First-principles data

1. α-cristobalite SiO2(101) with 4.9 Q3 silanols (single Si-OH) per nm², reaction O-BMe2* + O3 → O-BMe(OOOMe)* (oxidant's insertion; following O-H* + BMe3 → O-BMe2* + CH4; the grafted B is bonded to one O of the surface), A = 1.63 nm² per surface cell: HSE06-D3(BJ)//r²SCAN+rVV10 (remark: not checked against measurements; a barrierless path may exist; a lower path may exist; one determinant describes ozone poorly; other bonds change too) activation barrier from the adsorbed state 0.27 eV, ETS − E(separated reactants) 0.08 eV, activation energy of the reverse reaction 3.30 eV, energetic span δE, max(Ej − Ei) with state j after state i 0.27 eV